Calculated properties

| Compound | Space group | Case | Method | Remark | Result |
|---|---|---|---|---|---|
| Ga<sub>2</sub>Se<sub>2</sub>S | No. 9 | - | r2SCAN meta-GGA | signs depend on the cell's orientation | electronic contribution to the Pockels coefficient r<sub>33</sub> 2.23 pm/V; electronic contribution to the Pockels coefficient r<sub>13</sub> -1.48 pm/V; electronic contribution to the Pockels coefficient r<sub>51</sub> -1.41 pm/V; electronic contribution to the Pockels coefficient r<sub>42</sub> -1.13 pm/V; electronic contribution to the Pockels coefficient r<sub>11</sub> 0.66 pm/V; electronic contribution to the Pockels coefficient r<sub>53</sub> 0.81 pm/V |
| BaAl<sub>2</sub>Se<sub>4</sub> | No. 66 | at 300 K | r²SCAN+rVV10 | - | cubic-to-harmonic force ratio in percent at classical thermal displacements 17; percentage contribution of four-phonon processes to the scattering of heat-carrying phonons 6; tunnelling contribution as a percentage of thermal conductivity 4 |